Calculated properties

compound & space group & functional & remark & E_form [eV per atom] \\
\hline
Al3O6Y & C2/c & WC & doubtful: it includes the strain energy of another functional's geometry & -3.2 \\
Sc3In2Te6 & C2/m & SevenNet-l3i5 (machine-learned potential) & - & -0.9 \\
Pt3Ti2NiAl9 & R3 & LAK & doubtful: it includes the strain energy of another functional's geometry & -0.6 \\
Cd2Sn4Se5S & Cmmm & rev-vdW-DF2 & - & -0.5 \\
AlCo4Ga3 & P4/mmm & DFT (PBEsol) & - & -0.4 \\
Ir2PtRu3Sn3Ti3 & Imm2 & HSE06 hybrid DFT & - & -0.8 \\
GeN8Si2Sn3 & Cm & SevenNet-l3i5+D3(BJ) (machine-learned potential) & - & -0.2 \\
GePd5SiY2 & P4mm & MS-PBEl & doubtful: it includes the strain energy of another functional's geometry & -0.9 \\